When a free-standing (101) film of 5 cation layers cut from tetragonal (P42/nmc) ZrO2 (indexed on a 3.6 × 3.6 × 5.2 Å cell, with 1 × (3 O replaced by 2 N) on each face per 45 Å² cell) is calculated with r2SCAN+rVV10 (remark: not checked against measurements; it may have no barrier to the lower form; only metastable), the mean bond length of N bound to 4 cations (inside the film) is 2.17 Å and the mean Bader charge of N bound to 4 cations (inside the film) is -1.69 e.